{"compound": "monoclinic ZrO2", "space_group": "P21/c", "system": "Mg on Zr's site next to Nb on Zr's site, in its lowest form at each charge", "method": "r²SCAN", "remark": "not checked against measurements", "lowest principal value of the force dipole tensor at defect charge q = -1, Fermi level at the top of the valence band (positive when it dilates the crystal) [eV]": -9.2, "intermediate principal value of the elastic dipole tensor (positive = expansive) for charge state -1, Fermi level at the VBM [eV]": -4.5, "largest principal value of the elastic dipole tensor in charge state -1 with the Fermi level at the VBM (positive for lattice expansion) [eV]": -2.6}
{"compound": "the reaction W(C6H6)2(g) + 15 O3(g) → W(s) + C6H6(g) + 6 CO2(g) + 15 O2(g) + 3 H2O(g)", "method": "CCSD(T) with measured sublimation enthalpies", "ΔH(298 K) of reaction [eV]": -58.36}
{"compound": "amorphous phase of In-Ga-Zn-O with 2:1:2 cation stoichiometry", "system": "O atom (bonded to 2 In and 1 Zn; 3.63 Å from the defect) at interstitial H (charge +1; as a hydroxyl; nearest metals Zn at 2.4 Å, Zn at 2.5 Å, Zn at 2.5 Å, In at 2.6 Å and In at 3.0 Å)", "method": "r²SCAN", "remark": "not checked against measurements; a learned potential made the glass; includes a lasting rearrangement of the glass; without the cell's charged background, about 0.2 eV higher per unit of positive charge; with the core hole its sign may differ", "initial-state O 1s core-level binding energy shift relative to the O average in the defect-free film [eV]": -0.43, "defect-induced initial-state shift in the O 1s binding energy of the same atom [eV]": -0.20}
{"compound": "amorphous Al2O3 on amorphous In3GaZn2O8", "system": "O atom (bonded to 3 Al at 1.77 to 1.81 Å; 2.7 Å from the defect's centre; 1.1 Å into the amorphous Al2O3 from the interface) at an O vacancy (charge +2; 1.1 Å into the amorphous In3GaZn2O8 from the interface) in a stack", "method": "r2SCAN ΔSCF on HSE06 geometries", "remark": "atoms' shifts narrowly missed their lab check; one small model of the interface; includes a wider rearrangement of the stack", "O 1s CLS vs. the same atom with the defect absent [eV]": 0.85}
{"compound": "clean aluminum (111) surface", "system": "ordered monolayer of the phosphonic acid C18H39O3P (R-PO(OH)2 → RPO3H* + ½ H2, R = octadecyl), 4.15 × 10¹⁴ molecules/cm², 2 per cell", "method": "BEEF-vdW on rev-vdW-DF2 geometries", "remark": "not checked against measurements; a thicker slab binds a little more weakly", "SAM formation energy per molecule vs the unfunctionalized surface and gas-phase precursor (negative if exothermic) [eV]": -3.10}
{"compound": "reaction SiH3N(CH3)2* → N(CH3)2* + SiH3* on Si-terminated PtSi(011) (axes b < a < c) precovered with 3.8 CH2CHCH2 per nm²", "system": "lateral cell area: 1.58 nm²", "method": "harmonic transition-state theory on r2SCAN+rVV10//rev-vdW-DF2", "remark": "the same calculation in rev-vdW-DF2 missed its lab check on clean surfaces' barriers; any barrier to entering the layer is left out; may be too fast, as any rise to the separated fragments isn't counted", "log10 of the reactive sticking coefficient at 300 °C, neglecting site blocking by the layer": -5.2}
{"compound": "gas-phase protolysis MgCp2 + HI → MgCpI + CpH", "method": "ωB97M-V//ωB97X-D3(BJ)", "heat of reaction ΔH at 298 K [kJ/mol]": -50.4, "ΔG of reaction at 100 °C and 1 bar [kJ/mol]": -62.1, "ΔG of reaction at 200 °C and 1 bar [kJ/mol]": -65.2, "ΔG of reaction at 300 °C and 1 bar [kJ/mol]": -68.1, "ΔG of reaction at 400 °C and 1 bar [kJ/mol]": -70.9}
{"compound": "AlN (aluminum nitride)", "space_group": "P6₃mc", "system": "interstitial Na at the threading mixed (a+c) dislocation, 1/3⟨11-23⟩ dislocation on (11̄00), line parallel to [0001], energetically preferred core among those found, defect–defect distance along the line 10.0 Å", "method": "HSE06 on r2SCAN geometries", "remark": "the same calculation in r2SCAN missed its lab check in Si; the core shifts or is rebuilt, so it depends on the defects' spacing; may not be converged with the cell's size", "segregation energy to the dislocation with E_F at VBM + 1.35 eV, sign chosen so that positive means attraction [eV]": 3.77, "segregation energy to the dislocation with E_F at VBM + 4.15 eV, sign chosen so that positive means attraction [eV]": 6.75}
{"compound": "Al2SbAs", "space_group": "P-4m2", "system": "interstitial Ru, an ordered alloy, with the pure elements as reservoirs", "method": "rev-vdW-DF2 with HSE06 band edges", "remark": "a lower state may be missing; not checked against measurements", "defect formation energy at mid-gap [eV]": 1.86, "stable charge state q at midgap E_F [e]": 1}
{"compound": "4H-SiC", "space_group": "P63mc", "system": "Sc on Si's site next to Si on C's site, 4H polytype, charge 0, spin 1/2, on the quasi-cubic site of C and the quasi-cubic site of Si, about C3v symmetry, nucleus: Sc with 4 C at 2.07 to 2.28 Å and 4 Si at 2.53 to 2.63 Å, part of the defect, 2.53 Å from the atom with the most spin", "method": "DD-PBE0 on HSE06 geometries", "Voronoi spin population of the atom [electrons]": 0.164}
{"compound": "Si₂H₆* → 2 SiH₃* on I-precovered Mo(110) (6.2 I/nm²)", "system": "lateral cell area: 1.12 nm²", "method": "rev-vdW-DF2", "remark": "not checked against measurements; it may split as it lands; an adsorbed state may be short-lived", "reaction energy at infinite separation of the adsorbed species [eV]": -1.44}
{"compound": "SrO (strontium oxide)", "space_group": "Fm3̄m", "system": "(110) face, 16.4 Å thick slab, relaxed (1×1) surface cell, cleaved between planes 1.82 Å apart, both surfaces terminated by Sr and O, O atom 1.60 Å below the topmost atom", "method": "r²SCAN", "z − z_bulk (z along the outward surface normal) [Å]": 0.11, "in-plane displacement from the bulk position [Å]": 0.00, "partial charge from Bader analysis [e]": -1.50, "d_min(O-Sr) [Å]": 2.429}
{"compound": "8-formula-unit perovskite BaZrO₃ cell containing 1 Sc and 1 Nb in place of Zr atoms", "system": "minimum-energy arrangement found, unstressed, SG C2/m, axes of the pseudocubic cell labeled a ≤ b ≤ c, single domain, T = 0 K, fixed strain", "method": "r2SCAN+rVV10 with PBEsol's Born charges and ε∞", "remark": "this method missed its lab check; its symmetry isn't settled", "lowest principal value of the static dielectric constant κ": 49.7, "intermediate principal component of the diagonalized static dielectric tensor": 68.6, "largest principal zero-frequency dielectric constant": 69.3}
{"compound": "Si (silicon)", "space_group": "Fd3̄m", "system": "substitutional As on the Si site at a perfect screw dislocation, Burgers vector 1/2⟨110⟩, line along ⟨110⟩, core structure: glide set, reconstructed with a double period, one defect per 15.4 Å of line", "method": "dielectric-dependent r2SCAN hybrid on r2SCAN geometries", "remark": "the same calculation in r2SCAN missed its lab check", "defect–dislocation interaction energy at defect charge q = +1, with attraction counted as positive [eV]": 0.09}
{"compound": "wurtzite ZnS alloyed with Cd at 16.7% of the cation sites", "system": "zero stress, single Zn₄₀Cd₈S₄₈ SQS, monodomain state", "method": "r²SCAN", "remark": "not checked against measurements", "33 component of the piezoelectric stress tensor e [C m⁻²]": 0.23, "31 component of the piezoelectric stress tensor e [C m⁻²]": -0.17, "15 component of the piezoelectric stress tensor e [C m⁻²]": -0.13, "effective e31 of a clamped film [C m⁻²]": -0.24}
{"compound": "interstitial H in amorphous Ga-Zn oxide (Ga:Zn = 1:1)", "system": "162-atom sample no. 5", "method": "DD-PBE0", "remark": "a learned potential made the glass; the activation energy is too high, to judge by measurements", "effective long-range hopping barrier with the deepest site as energy zero, charge +1 [eV]": 1.07}